DFT results

[DFT-PBEsol] monoclinic RhCo (C2/m): shortest interatomic distance involving Rh = 2.518 Å